First-principles data

triclinic C15H13ClN2O3 (space group P-1, No. 2) by r2SCAN+rVV10 → computed least direct gap 2.29 eV